According to r²SCAN+rVV10, Sn<sub>3</sub>S<sub>5</sub>Se (Cm) (remark: doubtful) has an electron band mass of 0.44 m_e.
According to SCAN+rVV10, Cu<sub>4</sub>ZnCdSi<sub>2</sub>S<sub>4</sub>Se<sub>4</sub> (P1) has an electron band mass of 0.17 m_e.
At the r²SCAN+D4 level, LiTlCl<sub>4</sub> (C2/m) shows an electron band mass of 0.54 m_e.
At the r²SCAN+rVV10 level, a two-dimensional (2D) nanosheet of Sn<sub>2</sub>ZrF<sub>8</sub> (C2/m) (layer count 1) (remark: doubtful: the result may have an error that comes from the set-up or the analysis) shows an electron band mass of 3.82 m_e.
At the rVV10 level, Hf<sub>2</sub>Sn<sub>2</sub>PtSe<sub>10</sub> (Cm) (remark: doubtful) shows an electron band mass of 1.14 m_e.
At the GGA-PBEsol level, SnSi<sub>5</sub>N<sub>8</sub> (Pm) shows an electron band mass of 0.51 m_e.
According to rVV10, Mg<sub>2</sub>BrI<sub>3</sub> (Pm) has an electron band mass of 0.25 m_e.
According to r²SCAN+D3(BJ), Sb<sub>6</sub>S<sub>3</sub>Se<sub>2</sub>Te<sub>4</sub> (Cm) has an electron band mass of 0.16 m_e.
At the mBEEF level, MgPb<sub>4</sub>S<sub>4</sub>Se (Imm2) shows an electron band mass of 0.26 m_e.
According to TASK, Ca<sub>3</sub>Y<sub>3</sub>As<sub>2</sub>PS<sub>3</sub> (Cm) (remark: doubtful) has an electron band mass of 0.34 m_e.
According to TASK, In5GaTeSe5 (Cm) has an electron band mass of 0.19 m_e.
According to r²SCAN, K<sub>3</sub>Na<sub>2</sub>I<sub>5</sub> (Immm) has an electron band mass of 0.32 m_e.
At the r²SCAN level, La₃MnInS₇ (P6₃) (remark: not the ground state) shows an electron band mass of 1.76 m_e.
According to vdW-DF3-opt2, ScIn<sub>2</sub>AlN<sub>4</sub> (R3m) has an electron band mass of 0.37 m_e.
According to r²SCAN, CsCaMnCl<sub>6</sub> (C2) (remark: doubtful) has an electron band mass of 5.76 m_e.
At the r²SCAN level, Ga<sub>6</sub>P<sub>5</sub>As (C2) (remark: doubtful) shows an electron band mass of 0.41 m_e.
At the r²SCAN level, HgSb2Se2Cl2 (C2/m) shows an electron band mass of 0.21 m_e.
According to r²SCAN+rVV10, YSiTe<sub>3</sub> (P-31m) has an electron band mass of 0.44 m_e.
According to r²SCAN, FrLi<sub>2</sub>P (Pmmn) has an electron band mass of 0.22 m_e.
According to GGA-PBEsol, ZnAlAsSe (R3m) has an electron band mass of 0.11 m_e.
At the r²SCAN level, LiLuSTe (P3m1) (remark: doubtful) shows an electron band mass of 0.74 m_e.
According to rVV10, a two-dimensional (2D) nanosheet of InSbTe<sub>3</sub> (Pnma) (4 monolayers) has an electron band mass of 0.38 m_e.
At the LDA level, C<sub>16</sub>N<sub>8</sub>H<sub>48</sub>Br<sub>3</sub>Cl (P1) shows an electron band mass of 1.08 m_e.
According to MS0, a two-dimensional (2D) nanosheet of gold monoiodide (AuI) (C2/m) (2 monolayers) has an electron band mass of 1.51 m_e.